DFT results

Q: What does r2SCAN meta-GGA give for magnesium manganese iron carbide (MgMn$_{2}$FeC) in #123?
A: The largest sphere-integrated spin magnetic moment is 3.00 Bohr magnetons.

Task: estimate the r2SCAN meta-GGA result for Ag$_{3}$F$_{6}$I$_{2}$Ru in #12.
Answer: largest sphere-integrated spin magnetic moment 1.56 Bohr magnetons

Q: What does r2SCAN meta-GGA give for Ca2MnRh4P3 in P-4m2?
A: The largest sphere-integrated spin magnetic moment is 3.56 Bohr magnetons.

Q: What does r2SCAN meta-GGA give for the Y-Fe-Au compound Y$_{4}$FeAu in #15?
A: The largest sphere-integrated spin magnetic moment is 2.38 Bohr magnetons.